First-principles data

Calculations on N on S's site beside a vacancy of S across the layer in free-standing monolayer 2H-WS2 with HSE06 hybrid DFT (remark: not checked against measurements) yield a formation energy when neutral (from N2 gas and α-S) of 4.59 eV. With RPBE//r2SCAN+rVV10, we obtain for the etch step (*O)2TiF2 + HF(g) + H2O(g) → (*O)TiF3 + *OH + H2O(g) (HF breaking the Ti-O back bond, with H2O as the proton's relay; once the site has reacted with 1 HF; Ti in place of the reacting Si atom; the site also has a dative bond to *OH) on hydroxylated (101) face of α-cristobalite (SiO2) bearing 4.9 Q³ silanols per nm² (simulation cell of 1.63 nm²) (remark: not checked against measurements; other bonds change too) a reaction energy (from the separated reactants to the separated products, at the best site found) of -0.22 eV. With r2SCAN+rVV10, we obtain for the reaction Mo(CO)6 → MoC6O6(NH2)* (in which the surface's Si-N bond parts, with what it took from the surface in brackets) at a full inhibitor layer of methanesulfonic acid (bound by MeSO3H + NH2* → CH3SO3* + NH3; 3.4 per nm²) on amorphous Si3N4 with 4.3 NH2 and 4.3 NH per nm² (1.16 nm² cell) (remark: not checked against measurements; its edge-sharing tetrahedra may be unusually reactive; one patch of a glass that a learned potential made; the slab has a lower form) a reaction energy (from the separated reactants to the adsorbed products) of 0.19 eV. With DFT (PBEsol), we obtain for CaNiN [P42/mmc] (r2SCAN-relaxed structure) a ballistic conductance per area (across the (001) plane) of 0.0709 ×10¹⁵ S/m², a ballistic conductance per area (across the (100) plane) of 0.601 ×10¹⁵ S/m², a ballistic conductance per area (across the (110) plane) of 0.726 ×10¹⁵ S/m², a ballistic conductance per area (across the (101) plane) of 0.539 ×10¹⁵ S/m² and a ballistic conductance per area (across the (111) plane) of 0.685 ×10¹⁵ S/m². With rev-vdW-DF2, we obtain for the sublimation 1/2 In2(C6H14NO)2(Me)4(s) → InC8H20NO(g) (C6H14NO has SMILES CNCC(C)(C)C[O-]) (P21/c molecular solid, 2 f.u. in each primitive cell, hypothetical packing borrowed from the analogous aluminum compound) (remark: this method missed its lab check on differences between like compounds; this functional's sublimation energies depend on the pseudopotentials) a static sublimation energy (no vibrations) of 133.0 kJ/mol and a sublimation enthalpy at 298 K (estimated as the static energy minus 2RT) of 128.1 kJ/mol. With ωB97M-V without VV10//ωB97X-D3(BJ), we obtain for gaseous Si2H5(NiPr2) (name: (diisopropylamino)disilane) a dipole moment of 1.59 D and a mean static electronic polarizability of 21.0 Å³. With r2SCAN+rVV10, we obtain for a parallel bilayer of CdBr2 on InSe sliding from AbbA BcA to AbbA CaB stacking (sites lettered from the bottom, anions in capitals, strained to a common lattice) (remark: not checked against measurements) a lattice constant of 3.991 Å, a biaxial strain of the InSe layer of -0.35 %, a biaxial strain of the CdBr2 layer of 0.64 %, a change in the electrostatic potential step (vacuum above minus below) of -3.5 mV, a switchable 2D polarization (half the magnitude of the change in the vertical dipole per area) of 0.015 pC/m and an interlayer binding energy (in AbbA BcA stacking) of 12.92 meV/Å². With RPBE, we obtain for a W dopant on an Al site (WAl) in Al3Zr [I4/mmm] (Al site (4e) in the ZrAl3-type structure) (remark: not checked against measurements) a formation energy relative to that of W's most stable site (extreme Al-rich limit, where a native defect costs no energy) of 2.16 eV, a formation energy relative to that of W's most stable site (extreme Zr-rich limit, where a native defect costs no energy) of 0.00 eV and a formation energy relative to that of W's most stable site (chemical potentials midway between their two extremes) of 0.53 eV. Calculations on Si-terminated HfSi(210) (lattice constants b < c < a) with adsorbed SiI3CH3 with detailed balance with unit sticking on r2SCAN+rVV10//rev-vdW-DF2 (remark: the same calculation in rev-vdW-DF2 missed its lab check on binding energies; an adsorbate has partly split; some starts fell apart, so it may be short-lived) yield a log10 of the desorption rate constant in s⁻¹ (200 °C) of -7.5, a log10 of the desorption rate constant in s⁻¹ (300 °C) of -3.3 and a log10 of the desorption rate constant in s⁻¹ (400 °C) of -0.3. With r2SCAN+rVV10, we obtain for a surface Ru atom (bonded to 9 Ru, and to Ti of the adsorbate; level with the adsorbate-free surface's top heavy atom) beside the adsorbed product of the step TiCl4 → TiCl3* + Cl* on bare Ru(0001) slab (adsorption density 0.99 nm⁻²) (remark: the product may have lower forms) a shortest bond length Ru-Ru of 2.59 Å, a longest bond length Ru-Ru of 2.73 Å and a bond length Ru-Ti (to the adsorbate) of 2.17 Å. With rev-vdW-DF2 on r2SCAN+rVV10 geometries, we obtain for the reaction Y-O + H2O → Y-OH + H-O of one molecule with one Y-O bond in Y2Si2O7 glass (one representative bond of length 2.19 Å between the attacked Y (bound to 7 O) and the departing O (bound to 1 Si and 2 Y, at 108° and 141° to the bond)) (remark: barely checked against measurements; a learned potential made the glass; other bonds change too; probably about 0.2 eV too low, to judge by coupled cluster on molecules; the search is unsure in glasses with a metal; the attacked bond doesn't fully break) a transition-state energy (relative to the free gas and the empty glass) of 0.81 eV and an activation barrier (from the molecule's lowest state beside the bond) of 0.28 eV. Calculations on a Li interstitial defect (Li_i) in zinc-blende GeSi [F-43m] (ordered structure, +1 charge state, defect concentration 1×10²⁰ cm⁻³, electron-phonon scattering neglected) with PBEsol (partly with r2SCAN force constants) + T-matrix and Boltzmann transport (remark: the same calculation in r2SCAN missed its lab check on dopants that give free carriers; the real, disordered material conducts heat much less well) yield a lattice thermal conductivity at 300 K (free paths limited by boundaries to 20 nm) of 8.46 W/(m K), a lattice thermal conductivity at 300 K (free paths limited by boundaries to 100 nm) of 20.8 W/(m K) and a lattice thermal conductivity at 300 K (free paths limited by boundaries to 1000 nm) of 48.1 W/(m K). Calculations on Sc-substituted AlN in the layered hexagonal phase, kept flat, with Sc at 41.7% cation-site occupancy (wz (0001) in-plane lattice, ε∥ = +2%, 1 SQS, Al28Sc20N48) with r2SCAN meta-GGA (remark: not checked against measurements) yield a lattice constant a of 3.373 Å and a lattice constant c of 4.423 Å. With r2SCAN meta-GGA, we obtain for interstitial Cu in amorphous GeSe (net charge -1, mean of per-cell minimum-energy sites) (remark: this method missed its lab check; a learned potential made the glass) a distance from Cu to its nearest atom of 2.36 Å. With PBEsol on r2SCAN geometries, we obtain for Cu on N's site in Ti2N [P42/mnm] (remark: not checked against measurements) a solution energy (against bulk Cu and N2) of 7.40 eV. Calculations on tris(cyclopentadienyl)lanthanum adsorbed on W(110) (clean surface) (A = 1.13 nm² per cell) with r2SCAN+rVV10 (remark: crowded by its periodic images; the adsorbed molecule has a nearly broken bond) yield a molecular adsorption energy (negative if bound) of -3.66 eV. With r2SCAN meta-GGA, we obtain for orthorhombic HfO2 (Pbcn, nonpolar) doped with 6.25 cation% La and 3.12 anion% F (fully relaxed Hf30La2O62F2 supercell, one special quasi-random structure) (remark: not checked against measurements) an energy relative to the polar Pca21 phase of 15.7 meV per formula unit. With transition-state theory on optB88-vdW//r2SCAN+rVV10, we obtain for the reaction [C2H5O]* + Ru(EtCp)2 → EtCp* + [C2H5O]Ru(EtCp) (Ru(EtCp)2 = bis(ethylcyclopentadienyl)ruthenium) at a full inhibitor layer of ethanol (bound by EtOH → C2H5O* + ½ H2; 5.4 per nm²), less one molecule per cell, on Co(0001) (clean surface) (10 Pa gas pressure, 1.47 nm² cell) (remark: not checked against measurements; a lower path may exist; from a constrained structure, not a true saddle; the final products' energy is unknown; the reference layer relaxed to a lower form; with estimated vibrations) a log10 of the net rate per site in s⁻¹, ignoring competing reactions (150 °C) of -37.8, a log10 of the net rate per site in s⁻¹, ignoring competing reactions (250 °C) of -30.8 and a log10 of the net rate per site in s⁻¹, ignoring competing reactions (350 °C) of -26.1. Calculations on the gas-phase dissociation PhEt⁺ → C8H9 (SMILES C[CH]c1ccccc1) + H⁺ (parent molecule: ethylbenzene) with ωB97M-V//ωB97X-D3(BJ) (remark: not checked against measurements) yield a dissociation energy at 0 K of 8.59 eV. With optB88-vdW//rev-vdW-DF2, we obtain for BH2N(C(CH3)(NCH3))(CH3) adsorbed on Ni(111) (remark: the same calculation in rev-vdW-DF2 missed its lab check) an adsorption energy (negative if bound) of -2.31 eV and a formation energy (against BH3(g), NH3(g), CH4(g) and H2(g)) of 0.78 eV. With r2SCAN meta-GGA, we obtain for Ag at the Cu Σ11 (332) symmetric tilt GB with [1-10] tilt axis (fcc) (one solute per 1.20 nm² of boundary area) (remark: this method missed its lab check) a segregation energy from a substitutional site in bulk Cu (negative if bound) (most stable site) of -0.47 eV. Calculations on the CsCl-type NiAl(110) / 4 atomic planes of W2N (fcc metal with ordered N in half of its octahedral holes)(001) / CsCl-type NiAl(110) junction (lowest layer named first, shared in-plane supercell holding 3:2:3 surface cells, peak strain 3.7%, angle between close-packed rows across the lower interface 11°, across the upper 11°) with LAK + Landauer transport (remark: the same calculation in r2SCAN missed its lab check on sharp joins of pure metals; an idealized interface) yield a specific resistance of 2.24 fΩ m², a mean electron reflection probability of 69.6 % and a Landauer conductance per area of 0.3106 ×10¹⁵ S/m². Calculations on the reaction Cl* + H* → HCl(g) (recombinative desorption) at the two atoms of one dimer (Ge-Cl and Ge-H) on otherwise clean Ge (001)-2×1 surface with −3.0% in-plane lattice strain (A = 2.41 nm² per surface cell) with transition-state theory on rev-vdW-DF2//r2SCAN+rVV10 (remark: r2SCAN+rVV10 missed its lab check on barriers; the products lie above the transition state) yield a log10 of the rate constant of crossing the barrier in s⁻¹ (300 °C) of 1.4, a log10 of the rate constant of crossing the barrier in s⁻¹ (400 °C) of 3.1 and a log10 of the rate constant of crossing the barrier in s⁻¹ (500 °C) of 4.4. Calculations on one K atom on free-standing monolayer 1H-WS2 with two neighbouring empty S columns (at the transition state for passing through) with r2SCAN+rVV10 yield a deformation energy of the sheet of 3.28 eV. Calculations on Pb-doped polar orthorhombic HfO2 (Pca2₁) with Pb on 9.38% of cation sites and charge-compensating vacancies on 4.69% of O sites (fully relaxed Hf29Pb3O61 supercell, one special quasi-random structure) with r2SCAN+rVV10 yield a mean static permittivity (at fixed strain) of 23.1, a static permittivity along the long axis a (at fixed strain) of 20.9, a static permittivity along b (at fixed strain) of 22.6 and a static permittivity along the polar axis c (at fixed strain) of 25.9. With transition-state theory on RPBE//r2SCAN+rVV10, we obtain for the etch step (*Si)(*SiH)2SiH + CF3(g) → (*Si)(*SiH)2Si• + CHF3(g) (CF3• taking H) on H-terminated Si(110) (one H per surface Si atom) (simulation cell of 1.25 nm²) (remark: r2SCAN+rVV10 missed its lab check on barriers; semilocal DFT tends to lower or remove radicals' barriers) a log10 of the rate of crossing the barrier in s⁻¹ (from the gas at 1 Torr, per free site, 25 °C) of 0.5, a log10 of the rate of crossing the barrier in s⁻¹ (from the gas at 1 Torr, per free site, 250 °C) of 1.4 and a log10 of the rate of crossing the barrier in s⁻¹ (from the gas at 1 Torr, per free site, 600 °C) of 2.0. With r2SCAN+rVV10, we obtain for a free-standing (10-10) film of 12 cation layers cut from α (corundum, R-3c) Al2O3 (indexed on a 4.8 × 4.8 × 13.0 Å cell, with 6 HF taken up on each face per 62 Å² cell) (remark: not checked against measurements) a mean cation Bader charge in cation layer 1 (counted from the surface, mean of both faces) of 2.53 e, a mean cation Bader charge in cation layer 2 (counted from the surface, mean of both faces) of 2.52 e, a mean cation Bader charge in cation layer 3 (counted from the surface, mean of both faces) of 2.52 e, a mean cation Bader charge in cation layer 4 (counted from the surface, mean of both faces) of 2.52 e, a mean cation Bader charge in cation layer 5 (counted from the surface, mean of both faces) of 2.52 e and a mean cation Bader charge in cation layer 6 (counted from the surface, mean of both faces) of 2.52 e. With a collision-limit estimate on PBE0-D3(BJ) with Lindemann falloff, we obtain for the gas-phase reaction cyclo[C(CH3)(SiH3)CHCHCHCH] → MeCp + SiH3 (remark: not checked against measurements) a log10 of an upper bound on the rate constant in s⁻¹ (300 °C, in 100 Pa of N2) of -4.6. Calculations on the SiH3O⁻ + HfCl3 fragmentation channel in DEA to gaseous HfCl3(OSiH3) with PBE0-D3(BJ)//ωB97X-D3(BJ) (remark: not checked against measurements) yield a thermochemical threshold energy at 0 K of 2.87 eV. With ωB97X-D3(BJ), we obtain for the gas-phase oxidative addition Rh(EtCp) + SiH2Cl2 → Rh(SiH2Cl)(EtCp)Cl a transition-state entropy at 298 K and 1 bar (relative to the separated reactants, singlet path, step 2 of 2) of -205.7 J/(mol K) and a zero-point contribution to the transition-state enthalpy (relative to the separated reactants, singlet path, step 2 of 2) of 4.3 kJ/mol. Calculations on Ca/Zr co-substituted wurtzite AlN with cation-site fractions of 16.7% Ca and 16.7% Zr ((0001) epitaxial film, +3% biaxial strain, alloy modeled by one Al32Ca8Zr8N48 SQS) with DFT (PBEsol) (remark: the same calculation in r2SCAN+rVV10 missed its lab check) yield an optical permittivity perpendicular to c of 5.67 and an optical permittivity along c of 5.93. Calculations on a Ga atom (neighbours O at 1.80, 1.87, 1.87 and 1.89 Å; nearest metal Ga at 3.11 Å; 4.17 Å from the defect) at an O vacancy (charge +1; the missing O was bonded to 2 In, 1 Ga and 1 Zn; nearest metals In at 1.9 Å, Zn at 2.2 Å, In at 2.4 Å, Ga at 2.6 Å and Ga at 3.7 Å) in amorphous In-Ga-Zn oxide (In:Ga:Zn = 2:3:1) with HSE06 on r2SCAN geometries (remark: not checked against measurements; a learned potential made the glass; it may ionize in a larger cell; this method's Ga and In couplings were 30 to 70% too small in two measured radicals; the isotropic part lacks core polarization; this form is never the stable one in HSE06) yield an isotropic ⁶⁹Ga hyperfine coupling of 78.3 MHz, a principal ⁶⁹Ga hyperfine value (smallest in size) of 75.3 MHz, a principal ⁶⁹Ga hyperfine value (middle in size) of 75.7 MHz and a principal ⁶⁹Ga hyperfine value (largest in size) of 83.9 MHz.